Simulation summary

We ran dielectric-dependent range-separated hybrid r²SCAN on Sb_In in free-standing monolayer InSe (remark: such values missed their lab check) and found that its trap level E_t − E_v (0/1−) is 2.74 eV, its trap depth E_c − E_t (0/1−) is 0.43 eV, its (0/-1) charge transition level relative to the vacuum level is -4.20 eV, its trap level E_t − E_v (1−/2−) is 3.34 eV, its trap depth E_c − E_t (1−/2−) is -0.16 eV and its (-1/-2) charge transition level relative to the vacuum level is -3.60 eV.

When Sc_W in free-standing monolayer 2H-WSe2 is calculated with rev-vdW-DF2 (remark: such values missed their lab check), the trap level E_t − E_v (1+/0) is -0.18 eV, the trap depth E_c − E_t (1+/0) is 1.78 eV, the (+1/0) charge transition level relative to the vacuum level is -5.50 eV, the trap level E_t − E_v (0/1−) is 0.66 eV, the trap depth E_c − E_t (0/1−) is 0.94 eV and the (0/-1) charge transition level relative to the vacuum level is -4.65 eV.

When F_N-P_N in GaN (in its lowest form at each charge) is calculated with DD-r²SCAN (remark: its two charges lie on unlike sites or axes; not checked against measurements), the trap level E_t − E_v (2+/0) is 2.51 eV, the ∂(ε(+2/0) − E_VBM)/∂P is -3 meV/GPa and the shift per unit pressure of the (+2/0) trap depth measured from the conduction band edge, E_C − E_T is 41 meV/GPa.

We ran r²SCAN+rVV10 on P_B defect in a freestanding h-BN monolayer (remark: such values missed their lab check) and found that its trap level E_t − E_v (1+/0) is 0.09 eV and its (+1/0) charge transition level relative to the vacuum level is -5.95 eV.

When the B_i defect in ZnSe is calculated with r²SCAN with HSE06 band edges (remark: a lower state may be missing; the host's gap may be too narrow), the trap level E_t − E_v (1+/0) is 1.68 eV, the trap depth E_c − E_t (1+/0) is 0.74 eV, the trap level E_t − E_v (0/1−) is 2.20 eV and the trap depth E_c − E_t (0/1−) is 0.22 eV.

When the C_O defect in monoclinic HfO2 (on the 4e site with 3 Hf + 1 O neighbours at a mean 2.19 Å) is calculated with G0W0 from r²SCAN + r²SCAN relaxation energies (remark: the host's gap may be too narrow; not converged with the cell's size; not checked against measurements), the trap level E_t − E_v (1−/2−) is 3.71 eV.

When C on Al's site next to C on Al's site in α-Al2O3 (space group R-3c) (in its lowest form at each charge) is calculated with HSEsol (remark: not checked against measurements), the trap level E_t − E_v (3+/2+) is 0.21 eV, the ∂(ε(+3/+2) − E_VBM)/∂P is -15 meV/GPa and the shift per unit pressure of the (+3/+2) trap depth measured from the conduction band edge, E_C − E_T is 64 meV/GPa.

We ran r²SCAN with HSE06 band edges on the K_Si defect in 4H-SiC (space group No. 186) (on the 2a site with 4 C neighbours at a mean 1.88 Å) (remark: an unsure finite-size correction; the host's gap may be too narrow) and found that its trap level E_t − E_v (2−/3−) is 2.64 eV and its trap depth E_c − E_t (2−/3−) is 0.50 eV.

When the N_O defect in monoclinic ZrO2 (on the 4e site with 3 Zr + 1 O neighbours at a mean 2.21 Å) is calculated with G0W0 from r²SCAN + r²SCAN relaxation energies (remark: an unsure finite-size correction; the carriers may be the host's own; a charge may not be stable; the host's gap may be too narrow; not converged with the cell's size; not checked against measurements), the trap level E_t − E_v (5+/4+) is 0.36 eV.

We ran DD-RSH-CAM on the Ti_i defect in alpha-Ga2O3 (remark: a lower state may be missing; the guest may have taken a host atom's site; less sure for a partly filled d or f shell; the host's gap may be too wide; this method missed its lab check) and found that its trap level E_t − E_v (4+/3+) is 4.18 eV and its trap depth E_c − E_t (4+/3+) is 1.72 eV.

We ran HSE on Ti_ad on free-standing ML SnO (remark: the defect holds the carrier little better than the perfect sheet does; the electrons may not be bound; the same atoms are lower as another defect; one charge is never the lowest in HSE06 (negative U); an unsure charge correction; such values missed their lab check) and found that its trap level E_t − E_v (1−/2−) is 4.17 eV, its trap depth E_c − E_t (1−/2−) is -0.18 eV and its (-1/-2) charge transition level relative to the vacuum level is -1.93 eV.

When the Y_Si defect in Si is calculated with r²SCAN with HSE06 band edges (remark: not converged with the cell's size; a charge may not be stable; less sure for a partly filled d or f shell; this method missed its lab check), the trap level E_t − E_v (1+/0) is 0.45 eV, the trap depth E_c − E_t (1+/0) is 0.69 eV, the trap level E_t − E_v (0/1−) is 0.66 eV and the trap depth E_c − E_t (0/1−) is 0.48 eV.

When interstitial H next to interstitial O in InGaZnO4 (space group P2/m) (with its cations ordered, net spin 0 μB at charge +1 and 1 μB at charge 0, in a metastable form at charge +1) is calculated with DD-r²SCAN (remark: one charge is never the lowest (negative U)), the trap level E_t − E_v (1+/0) is 2.70 eV and the trap depth E_c − E_t (1+/0) is 1.38 eV.

When the Ir_Ge defect in GeSi3 (space group No. 115) (an ordered alloy) is calculated with DD-RSH-CAM (remark: spin-orbit coupling matters here, and is left out; less sure for a partly filled d or f shell; this method missed its lab check), the trap level E_t − E_v (1+/0) is 0.45 eV, the trap depth E_c − E_t (1+/0) is 0.45 eV, the trap level E_t − E_v (0/1−) is 0.74 eV and the trap depth E_c − E_t (0/1−) is 0.15 eV.

We ran DD-RSH-CAM on Ti on Mo's site in 3R-MoS2 (space group R3m) (remark: less sure for a partly filled d or f shell; this method missed its lab check) and found that its trap level E_t − E_v (1−/2−) is 0.62 eV and its trap depth E_c − E_t (1−/2−) is 0.76 eV.

We ran r²SCAN+rVV10 on O2 incorporated substitutionally on the sulfur sublattice of a free-standing GaS monolayer (remark: such values missed their lab check) and found that its trap level E_t − E_v (0/1−) is 3.05 eV, its trap depth E_c − E_t (0/1−) is -0.24 eV and its (0/-1) charge transition level relative to the vacuum level is -3.45 eV.

When an adatom of Ti on free-standing pentagonal monolayer PdS2 is calculated with HSE (remark: such values missed their lab check), the trap level E_t − E_v (1+/0) is -0.17 eV, the trap depth E_c − E_t (1+/0) is 2.36 eV, the (+1/0) charge transition level relative to the vacuum level is -6.37 eV, the trap level E_t − E_v (0/1−) is 1.77 eV, the trap depth E_c − E_t (0/1−) is 0.42 eV and the (0/-1) charge transition level relative to the vacuum level is -4.44 eV.

When the C_As defect in AlAs is calculated with HSE06 + a hydrogenic model with r²SCAN's band mass (remark: not checked against measurements), the trap level E_t − E_v (0/1−) is 0.10 eV and the trap depth E_c − E_t (0/1−) is 1.99 eV.

We ran HSE on the B_Ge defect in α-quartz GeO2 (remark: the host's gap may be too narrow; not checked against measurements) and found that its trap level E_t − E_v (0/1−) is 2.13 eV and its trap depth E_c − E_t (0/1−) is 3.72 eV.

When the Si_N defect in beta-Si3N4 (on the N site with 3 Si neighbours at a mean 1.74 Å, net spin 1 μB at charge 0 and 0 μB at charge -1, in a metastable form at charge 0) is calculated with DD-r²SCAN (remark: one charge is never the lowest (negative U)), the trap level E_t − E_v (0/1−) is 3.19 eV and the trap depth E_c − E_t (0/1−) is 3.76 eV.

We ran HSE on In_Si in free-standing monolayer MoSi2N4 (remark: such values missed their lab check) and found that its trap level E_t − E_v (0/1−) is 0.48 eV, its trap depth E_c − E_t (0/1−) is 1.80 eV and its (0/-1) charge transition level relative to the vacuum level is -5.31 eV.

We ran rev-vdW-DF2 on O on S's site in free-standing monolayer SnS (puckered) (remark: one charge is never the lowest in HSE06 (negative U); such values missed their lab check) and found that its trap level E_t − E_v (0/1−) is 1.77 eV, its trap depth E_c − E_t (0/1−) is -0.27 eV and its (0/-1) charge transition level relative to the vacuum level is -3.02 eV.

When a V-for-W substitution in 2% biaxially tensile-strained freestanding monolayer 2H-WS2 is calculated with r²SCAN+rVV10 (remark: such values missed their lab check), the trap level E_t − E_v (1+/0) is -0.30 eV, the trap depth E_c − E_t (1+/0) is 1.77 eV, the (+1/0) charge transition level relative to the vacuum level is -6.12 eV, the trap level E_t − E_v (0/1−) is 0.57 eV, the trap depth E_c − E_t (0/1−) is 0.90 eV and the (0/-1) charge transition level relative to the vacuum level is -5.24 eV.

We ran HSE on the Mg_i defect in 2H-MoTe2 (remark: a lower state may be missing; a less sure level; may be too deep; a charge may not be stable; this method missed its lab check) and found that its trap level E_t − E_v (1+/0) is 1.05 eV and its trap depth E_c − E_t (1+/0) is 0.16 eV.

We ran HSE on the As_O defect in cubic SrTiO3 (remark: an unsure finite-size correction; the host's gap is unsure; not checked against measurements) and found that its trap level E_t − E_v (5+/3+) is 2.26 eV and its trap depth E_c − E_t (5+/3+) is 1.07 eV.

When Sn_Ge-H_i in Ge (net spin 1 μB at charge 0 and 0 μB at charge -1) is calculated with HISS (remark: one charge is never the lowest (negative U); this method missed its lab check), the trap level E_t − E_v (0/1−) is 0.39 eV and the trap depth E_c − E_t (0/1−) is 0.67 eV.

When substitutional Ta on the Mo site next to Se vacancy in freestanding 2H-MoSe2 monolayer is calculated with r²SCAN+rVV10 (remark: such values missed their lab check), the trap level E_t − E_v (0/1−) is 0.46 eV, the trap depth E_c − E_t (0/1−) is 1.11 eV, the (0/-1) charge transition level relative to the vacuum level is -5.12 eV, the trap level E_t − E_v (1−/2−) is 2.21 eV, the trap depth E_c − E_t (1−/2−) is -0.64 eV and the (-1/-2) charge transition level relative to the vacuum level is -3.37 eV.

We ran DD-RSH-CAM on the C_i defect in fluorite CaF2 (remark: a lower state may be missing; the host's gap may be too wide; this method missed its lab check) and found that its trap level E_t − E_v (2+/1+) is 6.77 eV, its trap depth E_c − E_t (2+/1+) is 6.57 eV, its trap level E_t − E_v (1+/0) is 7.50 eV, its trap depth E_c − E_t (1+/0) is 5.84 eV, its trap level E_t − E_v (2−/3−) is 12.01 eV and its trap depth E_c − E_t (2−/3−) is 1.34 eV.

When As_Ga-V_Ga in GaAs (in its lowest form at each charge) is calculated with DD-r²SCAN, the trap level E_t − E_v (1−/2−) is 1.17 eV, the ∂(ε(-1/-2) − E_VBM)/∂P is 29 meV/GPa and the shift per unit pressure of the (-1/-2) trap depth measured from the conduction band edge, E_C − E_T is 85 meV/GPa.

When the Pt_Al defect in CuAu-ordered GaAlAs2 (an ordered alloy) is calculated with HSE (remark: spin-orbit coupling matters here, and is left out; less sure for a partly filled d or f shell), the trap level E_t − E_v (1+/0) is 0.38 eV, the trap depth E_c − E_t (1+/0) is 1.47 eV, the trap level E_t − E_v (0/1−) is 0.83 eV, the trap depth E_c − E_t (0/1−) is 1.02 eV, the trap level E_t − E_v (1−/2−) is 1.53 eV and the trap depth E_c − E_t (1−/2−) is 0.31 eV.

We ran HSE on the Al_La defect in A-type La2O3 (in its lowest form at each charge) (remark: not checked against measurements) and found that its trap level E_t − E_v (1+/0) is 0.70 eV, its ∂(ε(+1/0) − E_VBM)/∂P is 0 meV/GPa and its shift per unit pressure of the (+1/0) trap depth measured from the conduction band edge, E_C − E_T is 5 meV/GPa.

We ran PBEsol on r²SCAN geometries on an interstitial Cu atom in organosilicate glass (SiCOH) with 25% CH2 bridges (mean over cells' lowest sites) (remark: not checked against measurements; the glass is a bond-switching model) and found that its trap level E_t − E_v (1+/1−) is 2.85 eV.